## Fe₄YO₆ (space group R-3m)
r2SCAN+U results
formation energy: -1.94 eV per atom

## NaBe(CO₃)(OH) (space group P2₁)
r2SCAN+rVV10 results
formation energy: -1.95 eV per atom

## IrFeSr₂O₆ (space group I4/mmm)
DFT (r2SCAN) results
formation energy: -2.08 eV per atom

## MoNbRa₂O₆ (space group Fm-3m)
r2SCAN+U results
formation energy: -2.95 eV per atom

## Ba2MnSbO6 (space group I4/mmm)
r2SCAN+U results
formation energy: -2.50 eV per atom

## calcium zinc oxysulfide (space group P6₃mc)
DFT-PBE results
formation energy: -1.88 eV per atom

## Al₂Ni₆B (space group Fm-3m)
DFT (r2SCAN) results
formation energy: -0.45 eV per atom

## tungsten oxide tetrafluoride (space group Pca2₁)
DFT (r2SCAN) results
formation energy: -2.77 eV per atom
experimental value: WOF4 (C2/m): formation enthalpy = -1407 kJ/mol (298 K)

## BiMnK (space group P4/nmm)
DFT-PBE results
formation energy: -0.09 eV per atom

## HfCoAs2 (space group P-3m1)
DFT (r2SCAN) results
formation energy: -0.65 eV per atom

## rocksalt cobalt monoxide
r2SCAN+rVV10 results
formation energy: -1.11 eV per atom
experimental value: formation enthalpy = -239.3 kJ/mol (cubic, 298 K)

## MgV8O9 (space group C2/m)
DFT (r2SCAN) results
formation energy: -2.29 eV per atom